When Sc2RuAg2 (I4/mmm) is calculated with DFT-LDA, the density of states within about 0.4 eV of the Fermi level is 0.418 states/eV per atom.
When HfMgB4 (P6/mmm) (1 + 1 superlattice) is calculated with AM05, the density of states within about 0.4 eV of the Fermi level is 0.135 states/eV per atom, the Drude plasma energy (mean over directions) is 4.771 eV, the Drude plasma energy (in the basal plane) is 4.430 eV, the Drude plasma energy (along c) is 5.389 eV, the resistivity times mean free path, ρλ (mean over directions) is 18.63 10⁻¹⁶ Ω m² and the resistivity times mean free path, ρλ (in the basal plane) is 21.32 10⁻¹⁶ Ω m².
When orthorhombic Mo2WTiSi8 (Pmmm, No. 47) is calculated with r²SCAN+SOC, the density of states within about 0.4 eV of the Fermi level is 0.230 states/eV per atom.
We ran HSE on tetragonal CoNiS2 (P-4m2, No. 115) and found that its density of states within about 0.4 eV of the Fermi level is 0.203 states/eV per atom, its spin polarisation near the Fermi level is -57.61 % and its largest spin moment on one atom is 2.426 μB.
We ran r²SCAN on orthorhombic Ni2SrSiGe (Fmm2, No. 42) and found that its density of states within about 0.4 eV of the Fermi level is 0.575 states/eV per atom, its highest zone-centre vibration of the computed cell is 351.5 cm⁻¹ and its energy of mixing from SrNi2Si2 and SrNi2Ge2 in the I4/mmm structure is -0.597 meV/atom.
We ran AM05 on orthorhombic In2Mg (Cmmm, No. 65) and found that its density of states within about 0.4 eV of the Fermi level is 0.408 states/eV per atom.
We ran HISS on orthorhombic Zn2Ag2Cd4SrBa (Amm2, No. 38) and found that its density of states within about 0.4 eV of the Fermi level is 0.490 states/eV per atom and its highest zone-centre vibration of the computed cell is 164.1 cm⁻¹.
When tetragonal Zn2Ni3CoSc6 (I4mm, No. 107) (+1.6% biaxial (001) strain at constant perpendicular cell length) is calculated with optB88-vdW, the density of states within about 0.4 eV of the Fermi level is 0.742 states/eV per atom.